Simulation summary

Crystal  Symmetry  Method  K0 [GPa]
Ag1 In1 Sn1 Te4  I-4  r2SCAN+rVV10  29
Ag1 Al1 Pd2  P4/mmm  r2SCAN  147
La2CoIr3As4  P-4m2  r2SCAN  145
Fe1 Ni2 Ti1  P4/mmm  r2SCAN  186
Ba2SmSbO6  Fm-3m  r2SCAN  141
Bi1 Ru1 Se1  P2_1/c  r2SCAN  118
Hg1 S2 Zn1  Cm  r2SCAN  68
C1 V3  Cmcm  r2SCAN  259
As1 Ba1 Ir1  P2_13  r2SCAN+rVV10  91
Ga1 Rh1 S3  Pnma  r2SCAN  46
thortveitite-type scandium digermanate  -  r2SCAN  155
Ca3 Nb1 O6  P2_1/c  r2SCAN  118
Br6 Rb2 W1  C2/m  r2SCAN+U+rVV10  18
Au1 Ca2 Zn1  Amm2  r2SCAN  43
AgZnF5  P-1  r2SCAN  25
Sc3TiFe8  R3m  r2SCAN  136